Crystal & Symmetry & Functional & Remark & Formation energy [eV per atom] & experimental value \\
\hline
InVNAs & R3m & LAK & doubtful: it includes the strain energy of another functional's geometry & -0.18 & - \\
TaRuCo$_2$ & P4/mmm & r2SCAN & - & -0.10 & - \\
Ni$_3$P & P6$_3$22 & PBEsol & - & -0.18 & Ni3P (I-4): formation enthalpy = -50.2 kcal/mol (298 K) \\
NbSiC2 & P3m1 & LDA & - & 0.15 & - \\
Ti$_3$NbN$_4$ & P4/mmm & PET-OMat-S (machine-learned potential) & - & -1.55 & - \\
In$_2$AlAs$_2$Sb & I$\bar{4}$m2 & PBEsol & - & -0.19 & - \\
Ti3ZrN4 & P-6m2 & optB88-vdW & - & -1.82 & - \\
Al$_4$As$_3$Sb & P3m1 & PET-OMAD-S (machine-learned potential) & - & -0.32 & - \\
Li$_2$CaSiO$_4$ & I$\bar{4}$2m & LDA & doubtful: it includes the strain energy of another functional's geometry & -3.14 & - \\
NbWMo$_2$ & Fm$\bar{3}$m & PBEsol & - & -0.11 & - \\
ZrMoC & I4$_1$md & revPBE & doubtful: it includes the strain energy of another functional's geometry & -0.33 & - \\
ZrSiSe & P4/nmm & LDA & - & -1.21 & - \\